Simulation summary

formula & system & functional & Wiberg bond order of the Ga–F bond being formed \\
\hline
second transition state for cleavage of the Ga–N bond in the GaN cluster model Ga(OH)2(H2O)-NHGa(OH)2(H2O) by HF2⁻ in water & 3 further explicit waters, etchant at 1 mol/L, a path on which the metal first binds the new group; at this point: Ga-F forms and 2 H transfers & ωB97M-V/SMD//B3LYP-D4 & 0.06 \\